Simulation summary

An O atom (of a hydroxyl; neighbours Zn at 1.95 Å (which has 4 O), In at 2.11 Å (6 O), In at 2.41 Å (6 O); H at 0.979 Å; 0.98 Å from the defect) at interstitial H (charge +1; as a hydroxyl; nearest metals Zn at 2.3 Å, Zn at 2.5 Å, In at 2.5 Å, In at 2.6 Å and In at 2.8 Å) in InGaZnO4 in the amorphous phase was studied in HSE06 ΔSCF on r2SCAN geometries (remark: a learned potential made the glass; without the cell's charged background, about 0.2 eV higher per unit of positive charge), where its XPS chemical shift ΔEb of the O 1s level relative to its mean in the defect-free film equals 1.06 eV.

The fluorine–vacancy complex (F_O–V_Mg) in rock-salt magnesium oxide (ground-state configuration in each charge state) was studied in HSEsol (remark: not checked against measurements), where its ε(0/+) − Ev equals 0.25 eV, its shift per unit pressure of the (+1/0) defect level measured from the valence band edge, ET − EV equals -3 meV/GPa and its ∂(E_CBM − ε(+1/0))/∂P equals 66 meV/GPa.

Within HSE, LaFe4P12 [Im-3] (structure optimized with r2SCAN) is found to have a vF (Fermi-surface average) of 2.57 ×10⁵ m/s.

The zinc–oxygen complex (Zn_Si–O_i) in diamond cubic silicon [Fd-3m] (charge -1, spin 1/2, about Cs symmetry, nucleus: Si with 4 Si at 2.35 to 2.36 Å, 7.27 Å from the atom with the most spin) was studied in r2SCAN on HSE06 geometries, where its site spin magnetisation (Voronoi-cell integration) equals 0.035 electrons.

the protonolysis reaction SiH(CH3)3(g) + N2H4(g) → Si(CH3)3(NHNH2)(g) + H2(g) was studied in ωB97X-D3(BJ), where its distance between the Si and H atoms of the reacting bond in the first reactant equals 1.49 Å, its Mayer bond order (MBO) of the reactive Si–H bond in the first reactant equals 0.94, its q_Hirshfeld(Si) in the first reactant equals 0.36 e, its second reactant's reacting H–N bond length equals 1.02 Å and its second-reactant Mayer bond order for the H–N bond that undergoes reaction equals 0.99.

the reaction Mo(NH)F3* → Mo(NH)F2* + F* on Mo/N-terminated β-Mo2N(001) was studied in harmonic transition-state theory on r2SCAN+rVV10//rev-vdW-DF2 (remark: the same calculation in rev-vdW-DF2 missed its lab check on barriers), where its log10 of the forward rate constant in s⁻¹ at 200 °C equals 1.7, its log10 of the forward rate constant in s⁻¹ at 300 °C equals 3.8, its log10 of the forward rate constant in s⁻¹ at 400 °C equals 5.3 and its lg(k_rev/s⁻¹) at 300 °C, site-normalised, unit coverages equals 7.2.

The initial uptake of tricarbonyl(trimethylenemethane)ruthenium after the inhibitor trimethoxy(propyl)silane (100 Pa; a layer with a one-molecule gap in each cell wherever it stays) on pair of bare Pt(111) and, as its reference, amorphous SiO2 with 4.1 OH/nm² (precursor pressure of 10 Pa) was studied in transition-state theory on rev-vdW-DF2//r2SCAN+rVV10 (no better than guessing on published processes) (remark: this method missed its lab check on sticking probabilities; first steps on ideal surfaces, not a film's selectivity; one patch of a glass that a learned potential made; the limits are for a further step that takes 1 s or no time; the reference surface relaxed to a lower form; the slab has a lower form; this approach missed its lab check on selectivity; uptake on Pt(111) is rough), where its lower bound on log10 of the ratio of uptake rates, Pt(111) to SiO2, at 250 °C equals 7.9, its lower bound on log10 of the ratio of uptake rates, Pt(111) to SiO2, at 350 °C equals 7.5, its upper limit of log10 of the uptake rate on Pt(111) over that on SiO2 at 250 °C equals 10.3 and its upper limit of log10 of the uptake rate on Pt(111) over that on SiO2 at 350 °C equals 11.6.

the loss of one H atom from adsorbed CH3NHCH2 to the Ru(0001) surface, leaving CH3NHCH* and H* was studied in rev-vdW-DF2 (remark: this method missed its lab check), where its activation energy (Ea) relative to the adsorbed reactant state equals 0.34 eV.